[r²SCAN+rVV10 on rescaled PBEsol geometries] cubic platinum (Pt) [Fm-3m, #225], (335) face, miscut from (111), without reconstruction (remark: not checked against measurements; run without spin, though a magnetic state lies lower): surface formation energy = 2.2 J/m2 [experiment: Pt (Fm-3m): mean surface energy = 2.28 J/m² (polycrystal)]
[PBEsol on r²SCAN+rVV10 geometries] a free-standing (11-20) film of 10 cation layers cut from wurtzite (P63mc) ZnO, with 1 × (O replaced by 2 Cl) on each face per 29 Å² cell (remark: not checked against measurements): surface formation energy (mean of both faces, relative to the crystal and free HCl and H2O at 0 K) = 0.1 J/m2, energy relative to the bulk wurtzite (P63mc) phase and free HCl and H2O at 0 K = 15.6 meV per cation, reaction energy relative to the bare film per O replaced by 2 Cl, consuming HCl and releasing H2O (negative if favorable) = -1.744 eV, abs(E_vac(top face) − E_vac(bottom face)) = 0.01 eV
[PBEsol on r²SCAN+rVV10 geometries] antipolar Pbca ZrO2 (010) slab in vacuum (4 cation layers), orientation given in the axes of a 10.1 × 5.3 × 5.1 Å cell, both faces clean (remark: not checked against measurements; it may have no barrier to the lower form; only metastable): surface formation energy (mean of both faces) = 1.5 J/m2, relative energy ΔE referenced to monoclinic P21/c bulk = 656.6 meV per cation, abs(E_vac(top face) − E_vac(bottom face)) = 0.00 eV
[LDA on rescaled PBEsol geometries] cubic rhodium (Rh) [Fm-3m, #225], (430) face, miscut from (110), without reconstruction (remark: not checked against measurements): surface formation energy = 3.2 J/m2
[PBEsol on r²SCAN+rVV10 geometries] antipolar Pbca Hf0.5Zr0.5O2 (100) slab in vacuum (6 cation layers), hkl relative to a 10.0 Å × 5.2 Å × 5.1 Å cell, alternating Hf and Zr cation planes, each surface covered with 1 HF per 27 Å² cell (remark: not checked against measurements): surface formation energy (mean of both faces, relative to the crystal and free HF at 0 K) = 0.5 J/m2, formation energy relative to monoclinic P21/c bulk and gas-phase HF at 0 K = 176.6 meV per cation, bulk energy of the parent phase with respect to monoclinic P21/c bulk = 40.9 meV per cation
[r²SCAN on r²SCAN+rVV10 geometries] a free-standing (111) film of 5 cation layers cut from cubic (fluorite, Fm-3m) CeO2, with 1 × (3 O replaced by 2 N) on each face per 51 Å² cell (remark: not checked against measurements): surface formation energy (mean of both faces, relative to the crystal and free NH3 and H2O at 0 K) = 2.6 J/m2, energy relative to the bulk cubic (fluorite, Fm-3m) phase and free NH3 and H2O at 0 K = 835.6 meV per cation, substitution energy relative to the bare film per 3 O replaced with 2 N, with NH3 as reactant and H2O as product (negative if favourable) = 5.673 eV, abs(E_vac(top face) − E_vac(bottom face)) = 0.00 eV
[PBEsol on r²SCAN+rVV10 geometries] unsupported (010) thin film of β-phase (C2/m) Ga2O3 with a thickness of 10 cation layers, indexed using lattice parameters 12.2, 3.0 and 5.8 Å, applied biaxial strain of -2%, nothing adsorbed (remark: not checked against measurements): surface formation energy (mean of both faces, relative to the equally strained crystal) = 1.3 J/m2, energy relative to the bulk β (C2/m) phase without strain = 305.4 meV per cation
[LDA on r²SCAN+rVV10 geometries] 8-cation-layer unsupported (100) slab of anatase TiO2 (space group I41/amd), 2×1 cell of 72 Å² with 2 (O → 2 Cl) exchanges per face (remark: not checked against measurements): surface formation energy (mean of both faces, relative to the crystal and free HCl and H2O at 0 K) = 0.4 J/m2, reaction energy relative to the bare film per O replaced by 2 Cl, consuming HCl and releasing H2O (negative if favorable) = -1.233 eV, abs(E_vac(top face) − E_vac(bottom face)) = 0.00 eV
[DFT (PBEsol)] cubic titanium nitride (TiN) [Fm-3m, #225], (243) face, unreconstructed (111)-vicinal surface (N termination), PBEsol lowest-energy edge at midway μ, N least coordinated with 3 neighbours, 1 fewer N per period than bulk and terraces (remark: not checked against measurements): surface formation energy (chemical potentials midway between the pure elements' limits) = 3.1 J/m2
[r²SCAN+rVV10] a free-standing (101) film of 6 cation layers cut from rutile (P42/mnm) GeO2, 2×1 cell, with 2 NH3 taken up on each face per 46 Å² cell (remark: not checked against measurements): surface formation energy (mean of both faces, relative to the crystal and free NH3 at 0 K) = 0.8 J/m2, E − E(bulk P42/mnm rutile + free NH3) at 0 K = 189.0 meV per cation, energy of adsorption on the initially bare film, per NH3 (negative when energetically favoured) = -1.850 eV
[r²SCAN+rVV10] antipolar Pbca HfO2 (210) slab in vacuum (8 cation layers), 3 adsorbed H2O per face per 73 Å² surface unit cell, indices based on a 10.0 × 5.2 × 5.0 Å unit cell (remark: this method missed its lab check): surface formation energy (mean of both faces, relative to the crystal and free H2O at 0 K) = 0.7 J/m2, energy of adsorption on the initially bare film, per H2O (negative when energetically favoured) = -2.084 eV